* RuIrAgTi (P3m1, No. 156): r2SCAN density of states within about 0.2 eV of the Fermi level 1.327 states/eV per atom, mean Fermi velocity 2.508 10⁵ m/s, Drude plasma energy (mean over directions) 4.324 eV, Drude plasma energy (in the basal plane) 4.754 eV, Drude plasma energy (along c) 3.298 eV, resistivity times mean free path, ρλ (mean over directions) 7.983 10⁻¹⁶ Ω m²
* Pt2Si (P-62m): SCAN density of states within about 0.2 eV of the Fermi level 0.199 states/eV per atom
* alpha-Ge, (001)-plane biaxial strain: +1.5%, cell clamped out of plane: PBEsol (remark: doubtful) density of states within about 0.2 eV of the Fermi level 0.027 states/eV per atom
* Cr3Si-type Nb₃Sb: rev-vdW-DF2 (remark: doubtful) density of states within about 0.2 eV of the Fermi level 0.479 states/eV per atom
* Zr₂NbCN₂ (I4mm, No. 107): PBE density of states within about 0.2 eV of the Fermi level 0.318 states/eV per atom
* B2 RuAl, 10 GPa: WC density of states within about 0.2 eV of the Fermi level 0.750 states/eV per atom, mean Fermi velocity 5.823 10⁵ m/s
* CuAu-type LiBi: PBEsol density of states within about 0.2 eV of the Fermi level 0.321 states/eV per atom, mean Fermi velocity 13.17 10⁵ m/s, shear modulus (Hill average) 14.00 GPa, Young's modulus (Hill average) 37.53 GPa, elastic constant C11 92.82 GPa, elastic constant C12 21.83 GPa
* RuO2 (P42/mnm), -1% uniaxial strain along [001]: LDA density of states within about 0.2 eV of the Fermi level 0.581 states/eV per atom, energy relative to the unstrained cell 1.405 meV/atom, uniaxial stress, positive in tension -4.284 GPa
* NbV (Pm-3m, No. 221): LDA density of states within about 0.2 eV of the Fermi level 1.756 states/eV per atom, mean Fermi velocity 4.133 10⁵ m/s, Drude plasma energy (mean over directions) 8.718 eV, resistivity times mean free path, ρλ (mean over directions) 3.488 10⁻¹⁶ Ω m²
* YGa₂ (P6/mmm, No. 191), (0001)-plane biaxial strain: +2.4%: PBEsol density of states within about 0.2 eV of the Fermi level 0.492 states/eV per atom, mean Fermi velocity 5.871 10⁵ m/s, Drude plasma energy (mean over directions) 4.893 eV, Drude plasma energy (in the basal plane) 4.825 eV, Drude plasma energy (along c) 5.025 eV, resistivity times mean free path, ρλ (mean over directions) 12.82 10⁻¹⁶ Ω m²
* half-Heusler MgPdSb: LDA density of states within about 0.2 eV of the Fermi level 0.399 states/eV per atom, mean Fermi velocity 8.337 10⁵ m/s
* YC2 (P6/mmm): r2SCAN+SOC density of states within about 0.2 eV of the Fermi level 0.424 states/eV per atom, mean Fermi velocity 6.280 10⁵ m/s, Drude plasma energy (mean over directions) 7.841 eV, Drude plasma energy (in the basal plane) 8.197 eV, Drude plasma energy (along c) 7.076 eV, resistivity times mean free path, ρλ (mean over directions) 6.313 10⁻¹⁶ Ω m²
* rock-salt ZrB (Fm-3m, No. 225): PBE density of states within about 0.2 eV of the Fermi level 0.578 states/eV per atom, mean Fermi velocity 6.466 10⁵ m/s, Drude plasma energy (mean over directions) 6.806 eV, resistivity times mean free path, ρλ (mean over directions) 7.170 10⁻¹⁶ Ω m²
* PtRhCu2 (I-4m2), on the lattice of PtAgCu2: PBEsol density of states within about 0.2 eV of the Fermi level 1.243 states/eV per atom, mean Fermi velocity 1.913 10⁵ m/s, spin polarisation near the Fermi level -16.17 %, largest spin moment on one atom 0.440 μB, Drude plasma energy (mean over directions) 3.750 eV, Drude plasma energy (in the basal plane) 3.914 eV
* β-MoB (Cmcm, No. 63): RPBE density of states within about 0.2 eV of the Fermi level 0.469 states/eV per atom, mean Fermi velocity 5.590 10⁵ m/s
* TaVGe (P3m1): rev-vdW-DF2 density of states within about 0.2 eV of the Fermi level 0.659 states/eV per atom, mean Fermi velocity 3.206 10⁵ m/s